{"compound": "Pd₂Si in contact with GaN(0001̄)", "method": "r2SCAN", "interface energy E_int [J/m^2]": 1.80}
{"compound": "V₃Ir in contact with BeTe(001)", "method": "r2SCAN", "interface energy E_int [J/m^2]": 1.78}
{"compound": "LaIr₂ in contact with ZnO(0001̄)", "method": "r2SCAN", "interface energy E_int [J/m^2]": -2.39}
{"compound": "ScZn₁₂ in contact with 4H-SiC(0001̄)", "method": "r2SCAN", "interface energy E_int [J/m^2]": 1.63}
{"compound": "HfGa₃ in contact with GaAs(100)", "method": "r2SCAN", "interface energy E_int [J/m^2]": 0.85}
{"compound": "NbB in contact with InGaP₂(110)", "method": "r2SCAN", "interface energy E_int [J/m^2]": 1.08}
{"compound": "PtAl₂ in contact with 3C-SiC(110)", "method": "r2SCAN", "interface energy E_int [J/m^2]": 1.69}
{"compound": "WGe₂ in contact with ZnSe(001)", "method": "r2SCAN", "interface energy E_int [J/m^2]": 1.48}